HSE06 (partly with r2SCAN force constants) + T-matrix and Boltzmann transport predicts that Mg on Hf's site in monoclinic HfO2 [P21/c] (charge +1, 1 unpaired electron, no free-carrier scattering, averaged over directions) (remark: the same calculation in r2SCAN missed its lab check on dopants that give free carriers; the defect's scattering is probably a little low; leaves out scattering by the defect's spin or reorientation; the host's anharmonic force constants fit less well than usual) has a threshold defect concentration (lowering the lattice thermal conductivity at 300 K by 10%) of 2.1e+19 cm⁻³ and a threshold defect concentration (lowering the lattice thermal conductivity at 300 K by 50%) of 3.2e+20 cm⁻³.

r2SCAN + T-matrix and Boltzmann transport gives B incorporated on the Zn sublattice in GaInO4Zn [R3m] (ordered model, charge +1, no free-carrier scattering, averaged over directions) (remark: this method missed its lab check on dopants that give free carriers; the defect's scattering is probably a little low; the real, disordered material conducts heat much less well) a threshold defect concentration (lowering the lattice thermal conductivity at 300 K by 50%) of 7.7e+20 cm⁻³.